Computed values

PtNiCo2 (C2/m)
functional: PET-OMat-S (machine-learned potential)
Voigt–Reuss–Hill shear modulus: 95.27 GPa
aggregate Young's modulus Y (VRH): 244.4 GPa
Poisson's ratio νH in the Hill approximation: 0.282
polycrystalline longitudinal sound velocity: 4.991 km/s
transverse acoustic velocity vT in polycrystalline form: 2.748 km/s
Debye temperature from elastic constants: 395.8 K